Crystal; System; Method; Remark; Si 2p CLS vs. mean BE inside the Si [eV]
SiO2 on Si(110) (model 2); "Si atom (bonded to 1 H at 1.45 Å and 3 O at 1.62 to 1.64 Å; 3.5 Å into the amorphous SiO2 from the interface) in a stack"; HSE06 ΔSCF; "atoms' shifts narrowly missed their lab check; one small model of the interface; the frozen core made Si's shifts 12% too large in test molecules; includes this model's interface dipole"; 3.26